Simulation summary

α-cristobalite SiO2(101) with 4.9 single silanols per nm², reaction O-H* + O-Mg(C5H5)* → (O)2Mg* + CpH (later ligand exchange; following O-H* + MgCp2 → O-Mg(C5H5)* + CpH; the grafted Mg is bonded to one O and one OH of the surface), 1.63 nm² cell
functional: transition-state theory on rev-vdW-DF2//r2SCAN+rVV10
remark: r2SCAN+rVV10 missed its lab check on barriers; a lower path may exist; may be largely strain; the products lie above the transition state
barrier-crossing rate constant at 100 °C expressed as log10(k/s⁻¹): 11.1
barrier-crossing rate constant at 200 °C expressed as log10(k/s⁻¹): 11.5
barrier-crossing rate constant at 300 °C expressed as log10(k/s⁻¹): 11.7
barrier-crossing rate constant at 400 °C expressed as log10(k/s⁻¹): 11.8